## VSbS3 in R-3, rhombohedral
r2SCAN+rVV10 results
exfoliation energy: 22.6 meV/Å²
exfoliation energy without the dispersion term: 6.6 meV/Å²

## YHf2Zr10C8O8 in R-3m
r²SCAN results
volume: 13.9 Å³/atom